{"compound": "Gd3SnC", "space_group": "Pm-3m, No. 221", "system": "cell parameters taken from Gd3SnO", "method": "HSE06", "magnetization M [μ_B/atom]": 4.34}
{"compound": "ReAgF6", "space_group": "R-3", "method": "OFR2", "magnetization M [μ_B/atom]": 0.25}
{"compound": "Ta3Ir4Co", "space_group": "P4/mmm, No. 123", "method": "PBEsol", "magnetization M [μ_B/atom]": 0.29}
{"compound": "Sr2VSe4", "space_group": "I4/mmm, No. 139", "method": "r2SCAN", "magnetization M [μ_B/atom]": 0.15}